{"compound": "NiRu2", "space_group": "P-3m1, No. 164", "method": "HSE", "calculated bandgap [eV]": 0.00}
{"compound": "CrTi5", "space_group": "P4/mmm, No. 123", "method": "PET-OMat-S (machine-learned potential)", "isotropic shear modulus μ (Hill approximation) [GPa]": 13.34, "Young's modulus (Voigt–Reuss–Hill average) [GPa]": 38.36, "elastic stiffness constant C11 [GPa]": 161.0, "elastic stiffness constant C12 [GPa]": 73.19, "elastic stiffness constant C13 [GPa]": 85.15, "elastic stiffness constant C33 [GPa]": 124.2}
{"compound": "AuLa3S6", "space_group": "P-1, No. 2", "method": "PET-OMat-S (machine-learned potential)", "V/N [Å^3/atom]": 26.2}
{"compound": "Ba2CdH6", "space_group": "P-3m1, No. 164", "system": "in the unit cell of Ba2MgH6", "method": "GGA-PBEsol", "remark": "without LO-TO splitting", "top zone-centre optical mode [cm⁻¹]": 1206}
{"compound": "AlAs2Ga2P", "space_group": "P3m1, No. 156", "system": "+0.75% (0001) biaxial strain", "method": "HSE", "calculated bandgap [eV]": 1.94}
{"compound": "Al2Se2Te", "space_group": "I4_1md, No. 109", "system": "pressure: 2 GPa", "method": "PET-OMat-S (machine-learned potential)", "mean κ_lat (T = 300 K) [W/m-K]": 2.527, "κL perpendicular to c at 300 K [W/m-K]": 2.425, "c-axis lattice thermal conductivity at 300 K [W/m-K]": 2.730, "orientation-averaged phonon thermal conductivity at 300 K for isotopically pure material [W/m-K]": 2.571}
{"compound": "Al3In2PdY3", "space_group": "P-62m, No. 189", "method": "GGA-PBEsol", "compression modulus [GPa]": 86}
{"compound": "Ag5BiF8", "space_group": "C2/m, No. 12", "method": "AM05", "remark": "doubtful: it includes the strain energy of another functional's geometry", "formation enthalpy [eV per atom]": -1.20}
{"compound": "Ba2Cd3AuGe4", "space_group": "C222", "method": "r2SCAN+SOC", "V/N [Å^3/atom]": 24.3}
{"compound": "Hf3Zn", "space_group": "Pm-3m, No. 221", "method": "GGA-PBEsol", "remark": "without LO-TO splitting", "top zone-centre optical mode [cm⁻¹]": 158}
{"compound": "InGa2AlAs4", "space_group": "P3m1", "method": "r²SCAN", "V/N [Å^3/atom]": 24.2}
{"compound": "GaN4Sb3", "space_group": "P3m1, No. 156", "method": "GGA-PBEsol", "remark": "without LO-TO splitting", "top zone-centre optical mode [cm⁻¹]": 685}
{"compound": "Ca2GeO4", "space_group": "Pbam", "method": "r²SCAN", "directional harmonic mean hole mass ⟨1/mh*⟩⁻¹ [mₑ]": 1.972}
{"compound": "Ge-III", "system": "+3% biaxial strain in (001), no Poisson relaxation", "method": "N12-SX", "calculated min. direct gap [eV]": 0.640}
{"compound": "TiZrIn", "space_group": "P63/mmc", "method": "GGA-PBEsol", "remark": "without LO-TO splitting", "top zone-centre optical mode [cm⁻¹]": 236}
{"compound": "Ge3Mg2O8", "space_group": "C2/m, No. 12", "method": "r²SCAN", "mean bond length at the Ge site for 6-fold coordination [angstrom]": 1.903}